DFT results

At the OFR2 level, AgAuSn (No. 107) shows a formation enthalpy of 0.0 eV/atom.
At the HSE06+D3(BJ) level, HfS6TiZr (#8) shows a formation enthalpy of -1.8 eV/atom.
At the rVV10 level, ZrTiSnSe6 (P3m1) shows a formation enthalpy of -0.9 eV/atom.
At the RPA@r²SCAN level, ZrPtIn (No. 189) (remark: doubtful: it includes the strain energy of another functional's geometry) shows a formation enthalpy of -0.9 eV/atom.